DFT results

Crystal & Symmetry & Case & Theory & Result \\
\hline
CaS8Ti4 & R-3m & - & DFT (r2SCAN) & nearest-neighbour bond length d(Ti–S) 2.42 angstrom; nearest-neighbour bond length d(Ca–S) 2.67 angstrom \\
Al3Ir4Sc & P4/mmm & 193Ir Mössbauer effect & DFT (r2SCAN) & δIS (Ir, rel. to Ir metal) -0.28 mm/s \\